Within DFT-r2SCAN, Zn<sub>2</sub>Au<sub>6</sub>Ge (space group C2/m) is found to have a density of states at the Fermi energy including spin-orbit interaction of 0.28 per eV per atom. MoFe2Pt3 (space group P4/mmm) was studied in DFT-r2SCAN, where its density of states at the Fermi energy including spin-orbit interaction equals 0.54 per eV per atom. Sc5ZrSb6 (space group C2/m) was studied in r²SCAN+rVV10, where its density of states at the Fermi energy including spin-orbit interaction equals 0.26 per eV per atom. Within DFT-r2SCAN, PtMn<sub>5</sub>Ti<sub>6</sub> (space group Immm) is found to have a density of states at the Fermi energy including spin-orbit interaction of 0.59 per eV per atom and a cohesive energy including spin-orbit coupling of 4.41 eV per atom. Within DFT-r2SCAN, ReTcO6 (space group Fm-3m) is found to have a density of states at the Fermi energy including spin-orbit interaction of 0.24 per eV per atom. KRhHfS3 (space group P21/m) was studied in DFT-r2SCAN, where its density of states at the Fermi energy including spin-orbit interaction equals 0.29 per eV per atom and its cohesive energy including spin-orbit coupling equals 4.86 eV per atom. Zr<sub>4</sub>HfMg (space group P2<sub>1</sub>/m) was studied in DFT-r2SCAN, where its density of states at the Fermi energy including spin-orbit interaction equals 1.12 per eV per atom and its cohesive energy including spin-orbit coupling equals 4.92 eV per atom. YbLiFr<sub>2</sub>I<sub>6</sub> (space group Fm-3m) was studied in r²SCAN+rVV10, where its density of states at the Fermi energy including spin-orbit interaction equals 0.73 per eV per atom. Within r²SCAN+rVV10, Y2SbAs (space group R-3m) is found to have a density of states at the Fermi energy including spin-orbit interaction of 0.11 per eV per atom. Within DFT-r2SCAN, Zn<sub>2</sub>Ni<sub>3</sub>W (space group P4/mmm) is found to have a density of states at the Fermi energy including spin-orbit interaction of 0.49 per eV per atom and a cohesive energy including spin-orbit coupling of 4.18 eV per atom. AuAgSr<sub>4</sub>N (space group Cmcm) was studied in DFT-r2SCAN, where its density of states at the Fermi energy including spin-orbit interaction equals 0.46 per eV per atom. Within DFT-r2SCAN, Sn<sub>2</sub>RuMg (space group Cmcm) is found to have a density of states at the Fermi energy including spin-orbit interaction of 0.24 per eV per atom. Within DFT-r2SCAN, ScTaFe2 (space group P4/mmm) is found to have a density of states at the Fermi energy including spin-orbit interaction of 0.30 per eV per atom and a cohesive energy including spin-orbit coupling of 5.21 eV per atom. Ga<sub>3</sub>ZnPt<sub>4</sub>Sr<sub>2</sub> (space group P-4m2) was studied in DFT-r2SCAN, where its density of states at the Fermi energy including spin-orbit interaction equals 0.49 per eV per atom. Ga<sub>2</sub>IrMg (space group Cmcm) was studied in DFT-r2SCAN, where its density of states at the Fermi energy including spin-orbit interaction equals 0.29 per eV per atom. Mo<sub>5</sub>V<sub>4</sub>Hf (space group P4/mmm) was studied in DFT-r2SCAN, where its density of states at the Fermi energy including spin-orbit interaction equals 0.87 per eV per atom.